HSE12s run on FeSSe [P2_13], neutral Se antisite on the S site (Se_S), cell size N_atoms = 24 finished: calculated widest gap near the Fermi level = 2.216 eV, calculated gap between filled and empty levels = 2.216 eV
PBEsol run on Al2CO [I-42d], substitutional N impurity at the O site (N_O), 1/8 substitution finished: calculated widest gap near the Fermi level = 1.829 eV, calculated gap between filled and empty levels = 0.000 eV